r2SCAN+rVV10 gives Er2RhSi3 [C2221] (remark: 4f moments left out) a magnetic moment per atom of 0.00 μB/atom.